Relaxed structures from a DFT study of Ta on Si's site at the Si core of the Frank partial of vacancy type in SiC (P63mc)

They can include metastable forms and reference structures, such as a clean host or a free molecule. Learned potentials proposed many of the starting structures, and made any amorphous part.

The defect in the dipole's cell (C360Si359Ta, net moment 1 μB), relaxed in r2SCAN:
720
Lattice="15.9459 -19.0004 0.0069 16.0182 19.0004 0.1043 0 0 12.3107" pbc="T T T"
Si 19.471 -8.435 0.048
C 14.195 -6.485 0.048
C 21.25 -9 0.051
Si 24.789 -8.061 0.065
C 19.478 -6.548 0.069
Si 15.981 -5.928 0.065
Si 21.231 -5.867 0.072
C 16.03 -4.059 0.099
C 21.248 -4.003 0.09
C 10.709 -3.706 0.065
Si 17.793 -3.436 0.103
Si 12.549 -3.335 0.1
C 17.873 -1.565 0.137
Si 21.354 -0.906 0.134
C 8.989 2.863 0.118
C 19.492 3.421 0.141
Si 21.252 3.983 0.131
Si 16.034 4.053 0.144
C 10.689 5.601 0.114
Si 7.118 5.743 0.066
C 21.277 5.849 0.101
C 16.011 5.927 0.118
Si 12.459 6.368 0.116
Si 17.774 6.566 0.109
C 7.126 7.65 0.064
C 12.468 8.247 0.095
C 17.77 8.461 0.088
Si 10.658 8.67 0.086
Si 15.995 9.07 0.089
C 10.659 10.553 0.067
C 12.692 -1.51 0.18
Si 10.981 -0.871 0.231
Si 16.134 -0.935 0.151
C 16.121 0.929 0.178
C 21.26 0.917 0.246
Si 14.388 1.548 0.198
Si 19.533 1.548 0.19
C 14.294 3.408 0.156
Si 10.735 3.742 0.151
C 11.043 0.918 0.289
Si 9.224 1.023 0.395
Si 6.358 0.232 1.223
C 4.495 -0.356 1.347
C 7.999 -3.316 1.406
C 2.632 -2.901 1.449
Si 4.463 -2.304 1.42
Si 0.8 0.332 1.433
C 25.276 0.469 1.419
C 16.787 -16.748 1.474
C 18.62 -14.198 1.521
C 13.237 -14.025 1.506
Si 15.034 -13.479 1.517
Si 20.407 -13.518 1.548
C 15.044 -11.564 1.544
C 9.731 -11.091 1.521
Si 13.286 -10.816 1.538
C 7.945 -8.383 1.502
Si 11.513 -8.143 1.539
C 6.165 -5.673 1.477
Si 7.971 -5.222 1.463
C 30.9 -0.299 1.549
Si 27.177 0.601 1.527
C 6.35 2.285 1.479
Si 2.669 2.881 1.472
C 20.401 -11.589 1.574
Si 18.608 -10.995 1.562
C 18.597 -9.096 1.581
C 13.266 -8.925 1.555
C 23.92 -8.757 1.604
Si 16.829 -8.455 1.576
Si 22.113 -8.311 1.596
C 16.843 -6.566 1.601
C 22.111 -6.444 1.61
C 11.519 -6.261 1.556
Si 18.608 -5.936 1.611
Si 13.339 -5.829 1.59
Si 23.854 -5.721 1.607
C 18.644 -4.065 1.636
C 13.398 -3.981 1.634
C 23.822 -3.901 1.609
Si 15.182 -3.417 1.644
Si 20.393 -3.403 1.636
Si 9.818 -3.01 1.607
Si 25.458 -2.989 1.622
C 29.154 -2.977 1.621
Si 24.224 -1.081 1.559
C 27.367 2.558 1.583
Si 29.19 3.046 1.587
Si 8.039 3.305 1.631
Si 23.879 3.799 1.586
C 8.029 5.215 1.617
C 23.934 5.65 1.597
Si 25.752 6.011 1.609
Si 9.777 6.091 1.645
Si 20.418 6.504 1.638
C 9.796 7.975 1.628
Si 7.979 8.366 1.607
C 15.125 8.418 1.632
C 20.418 8.39 1.62
Si 23.993 8.725 1.611
Si 13.331 8.929 1.631
Si 18.658 9.073 1.623
C 13.32 10.831 1.611
C 18.643 10.975 1.607
Si 11.509 11.278 1.608
Si 22.203 11.416 1.603
Si 16.861 11.627 1.606
C 11.492 13.195 1.596
C 16.842 13.553 1.587
Si 13.221 14.035 1.593
Si 18.643 14.172 1.579
Si 15.014 16.766 1.568
C 15.277 -1.553 1.688
C 20.491 -1.545 1.668
Si 13.551 -0.915 1.717
Si 18.731 -0.935 1.679
C 13.566 0.926 1.748
C 18.687 0.927 1.723
Si 16.956 1.56 1.715
C 11.679 3.319 1.702
C 16.895 3.437 1.685
C 22.095 3.357 1.672
Si 13.411 3.986 1.691
Si 18.644 4.052 1.677
C 13.372 5.838 1.659
C 18.642 5.93 1.651
Si 15.128 6.53 1.653
C 9.95 -1.179 1.8
Si 11.828 1.505 1.802
Si 22.176 1.502 1.815
C 8.765 -0.069 2.043
C 7.283 -0.559 2.61
Si 7.183 -2.509 2.901
Si 3.571 0.308 2.92
Si 24.466 1.274 2.923
C 14.043 -16.686 3.012
Si 15.876 -16.093 3.019
Si 8.847 -7.847 3.041
C 8.832 -5.947 3.019
Si 5.315 -4.947 3.009
C 5.347 -3.002 2.97
C 1.723 -0.323 2.96
C 3.588 2.238 3.002
Si 5.406 2.908 3.027
C 15.915 -14.169 3.05
Si 17.714 -13.554 3.064
Si 12.382 -13.288 3.051
C 17.717 -11.635 3.094
C 12.385 -11.376 3.073
Si 15.943 -10.965 3.088
Si 21.263 -10.888 3.122
Si 10.636 -10.564 3.063
C 15.935 -9.071 3.109
C 21.25 -9 3.13
C 10.6 -8.672 3.072
Si 14.178 -8.362 3.101
Si 19.471 -8.435 3.126
Si 24.795 -8.048 3.143
C 14.195 -6.485 3.126
C 19.478 -6.548 3.147
C 24.797 -6.176 3.141
Si 15.981 -5.928 3.143
Si 10.661 -5.569 3.095
Si 26.516 -5.279 3.143
C 10.709 -3.706 3.143
Si 22.978 -3.314 3.148
C 26.489 -3.346 3.137
Si 28.141 -2.32 3.141
C 23.156 -1.422 3.123
C 28.068 -0.259 3.063
Si 29.965 0.364 3.092
C 24.703 3.101 3.107
Si 26.538 3.342 3.128
C 5.384 4.87 3.08
C 26.603 5.261 3.147
Si 7.117 5.743 3.144
Si 23.075 6.329 3.144
C 7.125 7.65 3.143
C 23.077 8.206 3.149
C 10.661 10.555 3.147
C 21.304 10.847 3.144
C 15.977 10.976 3.148
Si 14.178 11.536 3.149
Si 19.54 11.584 3.142
C 14.15 13.479 3.135
C 19.529 13.507 3.122
Si 15.933 14.183 3.124
C 15.914 16.117 3.109
Si 17.74 16.754 3.092
Si 21.231 -5.867 3.152
C 16.03 -4.059 3.177
C 21.246 -4.002 3.17
Si 17.793 -3.436 3.181
Si 12.549 -3.335 3.177
C 17.873 -1.565 3.215
Si 16.134 -0.935 3.228
Si 21.354 -0.906 3.211
C 8.989 2.863 3.196
C 14.294 3.408 3.234
C 19.492 3.421 3.218
Si 10.735 3.742 3.229
Si 21.252 3.983 3.208
Si 16.034 4.053 3.222
C 10.689 5.601 3.192
C 21.277 5.849 3.178
C 16.011 5.928 3.196
Si 12.458 6.369 3.194
Si 17.773 6.567 3.187
C 12.468 8.248 3.174
C 17.77 8.461 3.166
Si 10.658 8.672 3.165
Si 21.322 8.954 3.156
Si 15.994 9.071 3.167
C 12.692 -1.51 3.258
Si 10.981 -0.87 3.309
C 16.121 0.929 3.256
C 21.261 0.918 3.323
Si 14.388 1.548 3.276
Si 19.534 1.548 3.267
C 11.043 0.918 3.367
Si 9.224 1.023 3.473
Si 6.358 0.231 4.301
C 4.494 -0.356 4.425
Si 7.971 -5.223 4.54
C 7.999 -3.316 4.484
C 2.631 -2.901 4.527
Si 4.461 -2.304 4.498
Si 0.792 0.327 4.51
C 25.275 0.463 4.499
Si 2.666 2.879 4.549
C 16.784 -16.751 4.551
C 18.618 -14.2 4.599
C 13.235 -14.032 4.583
Si 15.032 -13.484 4.594
Si 20.406 -13.519 4.626
C 15.042 -11.566 4.621
C 9.73 -11.092 4.599
Si 18.607 -10.996 4.64
Si 13.286 -10.817 4.616
C 13.266 -8.926 4.633
C 7.945 -8.384 4.58
Si 11.514 -8.143 4.617
C 11.519 -6.261 4.634
C 6.165 -5.673 4.555
Si 24.224 -1.086 4.639
C 30.897 -0.304 4.628
Si 27.183 0.539 4.597
C 6.35 2.284 4.557
Si 14.976 16.761 4.643
C 20.4 -11.59 4.652
C 18.597 -9.097 4.658
C 23.923 -8.752 4.68
Si 16.829 -8.455 4.654
Si 22.116 -8.308 4.673
C 16.843 -6.567 4.679
C 22.116 -6.441 4.687
Si 18.608 -5.936 4.689
Si 13.339 -5.829 4.667
Si 23.861 -5.713 4.682
C 18.643 -4.064 4.715
C 13.398 -3.981 4.712
C 23.84 -3.894 4.681
Si 15.182 -3.416 4.721
Si 20.392 -3.403 4.715
Si 9.818 -3.01 4.685
Si 25.485 -2.972 4.681
C 29.112 -2.934 4.658
C 20.49 -1.545 4.746
C 27.369 2.528 4.652
Si 29.186 3.032 4.662
Si 8.039 3.305 4.709
C 22.094 3.358 4.75
Si 23.878 3.797 4.663
C 8.029 5.215 4.695
C 23.933 5.649 4.674
C 13.372 5.838 4.737
C 18.642 5.93 4.729
Si 25.752 6.01 4.687
Si 9.777 6.092 4.723
Si 15.127 6.531 4.731
Si 20.418 6.504 4.716
C 9.796 7.976 4.706
Si 7.98 8.37 4.684
C 15.124 8.419 4.71
C 20.418 8.39 4.698
Si 23.993 8.725 4.689
Si 13.329 8.933 4.709
Si 18.657 9.074 4.701
C 13.318 10.834 4.689
C 18.642 10.975 4.684
Si 11.509 11.291 4.683
Si 22.203 11.416 4.68
Si 16.86 11.629 4.684
C 11.495 13.209 4.673
C 16.841 13.554 4.665
Si 13.214 14.081 4.667
Si 18.641 14.173 4.657
C 15.277 -1.553 4.766
Si 13.551 -0.915 4.795
Si 18.732 -0.935 4.757
C 13.567 0.926 4.825
C 18.688 0.927 4.8
Si 16.956 1.56 4.792
C 11.68 3.319 4.779
C 16.895 3.438 4.763
Si 13.411 3.986 4.769
Si 18.643 4.052 4.755
C 9.95 -1.179 4.877
Si 11.828 1.505 4.88
Si 22.177 1.502 4.893
C 8.764 -0.069 5.121
C 7.283 -0.559 5.688
C 5.347 -3.003 6.047
Si 7.183 -2.51 5.978
C 1.72 -0.324 6.038
Si 3.569 0.307 5.998
Si 24.467 1.272 5.996
C 14.043 -16.689 6.091
Si 15.874 -16.095 6.096
C 15.914 -14.17 6.128
Si 17.713 -13.555 6.141
Si 12.381 -13.292 6.127
Si 10.636 -10.564 6.14
C 10.601 -8.672 6.149
Si 8.847 -7.847 6.119
C 8.832 -5.947 6.097
Si 5.314 -4.947 6.086
C 28.069 -0.267 6.147
C 3.587 2.238 6.079
Si 5.405 2.908 6.105
C 17.717 -11.636 6.171
C 12.384 -11.378 6.15
Si 15.942 -10.967 6.165
Si 21.263 -10.887 6.199
C 15.935 -9.072 6.186
C 21.251 -8.999 6.207
Si 14.178 -8.362 6.178
Si 19.472 -8.435 6.203
Si 24.796 -8.045 6.22
C 14.195 -6.485 6.204
C 19.479 -6.548 6.224
C 24.799 -6.173 6.219
Si 15.981 -5.928 6.221
Si 21.233 -5.866 6.228
Si 10.661 -5.569 6.172
Si 26.517 -5.269 6.217
C 21.25 -4.001 6.246
C 10.709 -3.706 6.221
Si 22.986 -3.313 6.219
C 26.492 -3.338 6.212
Si 28.152 -2.323 6.191
C 23.155 -1.421 6.201
Si 29.961 0.36 6.167
C 24.702 3.099 6.184
Si 26.54 3.33 6.198
C 5.383 4.87 6.157
C 26.603 5.255 6.221
Si 7.117 5.744 6.221
Si 23.075 6.329 6.221
C 7.126 7.651 6.22
C 23.076 8.206 6.226
C 17.769 8.462 6.244
Si 10.659 8.675 6.242
Si 21.322 8.955 6.233
Si 15.993 9.073 6.245
C 10.662 10.558 6.223
C 21.304 10.847 6.221
C 15.974 10.979 6.226
Si 14.175 11.546 6.223
Si 19.54 11.585 6.219
C 14.146 13.493 6.207
C 19.529 13.507 6.199
Si 15.929 14.187 6.201
C 15.903 16.117 6.181
Si 17.731 16.753 6.167
C 16.029 -4.058 6.255
Si 17.792 -3.436 6.259
Si 12.549 -3.335 6.255
C 17.873 -1.565 6.292
C 12.692 -1.51 6.336
Si 16.134 -0.935 6.306
Si 21.355 -0.906 6.289
C 16.121 0.93 6.333
Si 19.534 1.548 6.345
C 8.989 2.863 6.273
C 14.294 3.408 6.312
C 19.491 3.421 6.296
Si 10.735 3.742 6.306
Si 21.251 3.983 6.286
Si 16.034 4.053 6.299
C 10.689 5.601 6.269
C 21.276 5.849 6.256
C 16.011 5.928 6.273
Si 12.458 6.369 6.271
Si 17.773 6.568 6.265
C 12.467 8.248 6.251
Si 10.981 -0.871 6.387
C 11.043 0.918 6.444
C 21.261 0.918 6.402
Si 14.389 1.548 6.354
Si 9.224 1.022 6.551
Si 6.358 0.231 7.378
C 4.494 -0.356 7.502
C 16.784 -16.751 7.629
C 6.165 -5.673 7.633
Si 7.971 -5.222 7.618
C 7.999 -3.316 7.561
C 2.631 -2.901 7.602
Si 4.461 -2.304 7.574
Si 0.792 0.328 7.587
C 25.274 0.465 7.576
C 6.35 2.284 7.634
Si 2.666 2.879 7.626
C 18.618 -14.2 7.676
C 13.235 -14.032 7.661
Si 15.032 -13.484 7.671
Si 20.406 -13.519 7.703
C 15.042 -11.566 7.699
C 20.4 -11.59 7.729
C 9.73 -11.091 7.675
Si 18.607 -10.996 7.717
Si 13.286 -10.817 7.693
C 18.597 -9.097 7.735
C 13.266 -8.926 7.71
Si 16.829 -8.455 7.731
C 7.945 -8.383 7.658
Si 11.514 -8.143 7.694
C 11.519 -6.261 7.711
Si 13.339 -5.829 7.745
Si 25.485 -2.971 7.748
C 29.111 -2.933 7.731
Si 24.224 -1.086 7.715
C 30.897 -0.303 7.706
Si 27.182 0.541 7.667
C 27.369 2.53 7.728
Si 29.186 3.033 7.738
Si 23.877 3.798 7.739
C 11.495 13.209 7.748
C 16.841 13.555 7.742
Si 13.214 14.082 7.742
Si 18.641 14.173 7.734
Si 14.976 16.761 7.716
C 23.923 -8.751 7.757
Si 22.116 -8.308 7.75
C 16.843 -6.567 7.756
C 22.116 -6.44 7.764
Si 18.608 -5.936 7.765
Si 23.861 -5.713 7.757
C 18.644 -4.064 7.791
C 13.398 -3.981 7.79
C 23.84 -3.894 7.757
Si 15.182 -3.416 7.799
Si 20.392 -3.402 7.79
Si 9.818 -3.01 7.763
C 15.277 -1.553 7.844
C 20.49 -1.545 7.824
Si 18.732 -0.935 7.834
Si 8.039 3.305 7.786
C 16.895 3.438 7.84
C 22.093 3.358 7.827
Si 13.411 3.986 7.846
Si 18.643 4.052 7.832
C 8.029 5.215 7.772
C 23.933 5.649 7.751
C 13.372 5.838 7.814
C 18.642 5.93 7.806
Si 25.752 6.011 7.761
Si 9.777 6.092 7.8
Si 15.127 6.532 7.808
Si 20.418 6.504 7.793
C 9.796 7.976 7.782
Si 7.98 8.37 7.761
C 15.123 8.419 7.787
C 20.418 8.39 7.775
Si 23.993 8.725 7.766
Si 13.329 8.933 7.785
Si 18.657 9.074 7.778
C 13.318 10.835 7.764
C 18.642 10.975 7.762
Si 11.509 11.291 7.758
Si 22.203 11.416 7.758
Si 16.86 11.629 7.76
Si 13.551 -0.915 7.872
C 13.567 0.926 7.903
C 18.687 0.927 7.878
Si 16.956 1.56 7.87
C 11.68 3.319 7.857
C 9.95 -1.179 7.955
Si 11.829 1.505 7.958
Si 22.175 1.503 7.971
C 8.764 -0.069 8.199
C 7.283 -0.559 8.765
C 5.347 -3.002 9.124
Si 7.183 -2.509 9.056
C 1.723 -0.322 9.115
Si 3.571 0.308 9.075
Si 24.464 1.276 9.071
C 14.044 -16.685 9.169
Si 15.876 -16.093 9.174
C 15.915 -14.169 9.206
Si 17.714 -13.554 9.219
Si 12.382 -13.287 9.203
C 17.717 -11.635 9.249
C 12.385 -11.375 9.228
Si 15.943 -10.965 9.243
Si 10.636 -10.563 9.217
C 10.6 -8.672 9.227
Si 8.847 -7.847 9.197
C 8.832 -5.947 9.175
Si 10.661 -5.569 9.25
Si 5.315 -4.947 9.164
Si 28.14 -2.314 9.24
C 28.067 -0.255 9.229
Si 29.964 0.365 9.242
C 3.589 2.239 9.156
Si 5.406 2.908 9.182
C 5.384 4.87 9.235
Si 17.74 16.754 9.242
Si 21.263 -10.887 9.276
C 15.935 -9.071 9.263
C 21.25 -8.999 9.283
Si 14.178 -8.362 9.256
Si 19.471 -8.435 9.28
Si 24.795 -8.048 9.297
C 14.195 -6.485 9.281
C 19.478 -6.548 9.301
C 24.797 -6.175 9.296
Si 15.981 -5.928 9.298
Si 21.231 -5.866 9.304
Si 26.517 -5.278 9.291
C 16.03 -4.058 9.332
C 21.246 -4.002 9.321
C 10.709 -3.706 9.298
Si 17.793 -3.436 9.336
Si 12.549 -3.335 9.333
Si 22.979 -3.313 9.29
C 26.49 -3.344 9.288
C 23.157 -1.421 9.28
C 24.703 3.103 9.26
Si 26.538 3.346 9.268
C 26.602 5.263 9.295
C 10.689 5.601 9.347
Si 7.117 5.743 9.298
C 21.277 5.849 9.334
Si 23.075 6.329 9.299
Si 12.458 6.369 9.349
Si 17.773 6.567 9.342
C 7.125 7.65 9.296
C 12.467 8.248 9.328
C 23.077 8.206 9.304
C 17.77 8.461 9.321
Si 10.658 8.672 9.318
Si 21.322 8.954 9.311
Si 15.994 9.071 9.322
C 10.661 10.555 9.298
C 21.304 10.847 9.299
C 15.976 10.977 9.303
Si 14.177 11.537 9.297
Si 19.54 11.585 9.297
C 14.149 13.481 9.28
C 19.529 13.507 9.277
Si 15.932 14.183 9.278
C 15.913 16.118 9.254
C 17.873 -1.565 9.37
C 12.692 -1.51 9.413
Si 16.133 -0.935 9.383
Si 21.354 -0.906 9.367
C 16.121 0.929 9.411
Si 14.388 1.548 9.431
Si 19.533 1.548 9.423
C 8.989 2.863 9.351
C 14.294 3.408 9.389
C 19.491 3.421 9.374
Si 10.735 3.742 9.384
Si 21.251 3.983 9.363
Si 16.034 4.053 9.377
C 16.011 5.928 9.35
Si 10.981 -0.87 9.464
C 11.043 0.918 9.522
C 21.26 0.918 9.479
Si 9.224 1.023 9.628
Si 6.358 0.232 10.456
C 7.999 -3.316 10.639
C 4.495 -0.356 10.58
C 16.787 -16.747 10.707
C 13.237 -14.024 10.738
Si 15.034 -13.479 10.749
C 7.945 -8.383 10.735
C 6.165 -5.673 10.71
Si 7.971 -5.222 10.695
C 2.632 -2.901 10.68
Si 4.463 -2.304 10.652
Si 0.8 0.332 10.664
C 25.274 0.472 10.655
Si 27.177 0.604 10.733
C 6.35 2.285 10.712
Si 2.669 2.881 10.704
C 18.62 -14.198 10.754
Si 20.407 -13.518 10.781
C 15.044 -11.563 10.777
C 20.401 -11.589 10.807
C 9.731 -11.091 10.753
Si 18.608 -10.995 10.794
Si 13.286 -10.815 10.77
C 18.597 -9.096 10.813
C 13.266 -8.925 10.788
C 23.921 -8.756 10.832
Si 16.829 -8.454 10.809
Si 22.114 -8.311 10.827
Si 11.513 -8.143 10.772
C 16.843 -6.566 10.834
C 22.112 -6.443 10.841
C 11.519 -6.261 10.789
Si 18.608 -5.936 10.843
Si 13.339 -5.829 10.822
Si 23.855 -5.72 10.833
C 23.824 -3.9 10.83
Si 9.818 -3.01 10.84
Si 25.461 -2.987 10.809
C 29.153 -2.969 10.772
Si 24.223 -1.079 10.795
C 30.901 -0.298 10.785
C 27.367 2.561 10.795
Si 29.19 3.047 10.812
Si 23.878 3.799 10.817
C 8.029 5.215 10.85
C 23.934 5.65 10.829
Si 25.752 6.011 10.839
Si 7.979 8.366 10.837
Si 23.993 8.726 10.844
C 13.32 10.832 10.842
C 18.642 10.975 10.839
Si 11.509 11.278 10.834
Si 22.203 11.416 10.835
Si 16.861 11.627 10.838
C 11.491 13.196 10.826
C 16.842 13.553 10.819
Si 13.219 14.036 10.818
Si 18.643 14.172 10.811
Si 15.015 16.768 10.792
C 18.644 -4.065 10.869
C 13.398 -3.981 10.867
Si 15.183 -3.417 10.877
Si 20.393 -3.403 10.868
C 15.277 -1.553 10.921
C 20.491 -1.545 10.901
Si 13.551 -0.915 10.95
Si 18.731 -0.935 10.912
Si 16.956 1.56 10.948
Si 8.039 3.305 10.864
C 11.679 3.319 10.934
C 16.895 3.438 10.918
C 22.094 3.358 10.905
Si 13.411 3.986 10.924
Si 18.644 4.052 10.91
C 13.372 5.838 10.892
C 18.642 5.93 10.884
Si 9.777 6.091 10.877
Si 15.128 6.53 10.886
Si 20.418 6.504 10.871
C 9.796 7.975 10.86
C 15.125 8.418 10.865
C 20.418 8.39 10.853
Si 13.331 8.93 10.863
Si 18.658 9.073 10.856
C 9.95 -1.179 11.033
C 13.567 0.926 10.981
C 18.687 0.927 10.956
Si 11.828 1.505 11.035
Si 22.175 1.503 11.049
C 8.765 -0.069 11.276
C 7.283 -0.559 11.843
Si 7.183 -2.509 12.134
C 14.056 -16.661 12.246
Si 5.315 -4.947 12.242
C 5.347 -3.002 12.202
C 1.724 -0.322 12.193
Si 3.572 0.308 12.153
Si 24.463 1.278 12.154
C 3.589 2.239 12.234
Si 15.884 -16.081 12.252
C 15.92 -14.162 12.283
Si 17.717 -13.55 12.297
Si 12.383 -13.286 12.282
C 17.719 -11.633 12.327
C 12.385 -11.375 12.305
Si 15.944 -10.964 12.321
Si 10.636 -10.563 12.296
C 15.936 -9.07 12.341
C 10.6 -8.672 12.305
Si 14.178 -8.362 12.334
Si 8.847 -7.847 12.274
C 8.832 -5.947 12.252
Si 10.661 -5.569 12.327
C 28.074 -0.104 12.296
Si 29.985 0.406 12.321
Si 5.407 2.908 12.26
C 24.704 3.104 12.339
C 5.384 4.87 12.313
C 15.914 16.115 12.336
Si 17.743 16.753 12.322
Si 21.263 -10.888 12.354
C 24.782 -6.195 12.375
Si 26.491 -5.336 12.373
C 26.409 -3.438 12.37
Si 22.981 -3.313 12.375
Ta 28.094 -2.252 12.351
C 23.157 -1.422 12.357
Si 26.538 3.347 12.353
C 26.604 5.263 12.377
Si 23.075 6.329 12.377
C 23.077 8.206 12.382
Si 21.322 8.954 12.389
C 21.304 10.847 12.377
C 15.977 10.975 12.381
Si 14.179 11.532 12.378
Si 19.54 11.584 12.375
C 14.151 13.478 12.362
C 19.529 13.507 12.355
Si 15.936 14.18 12.356
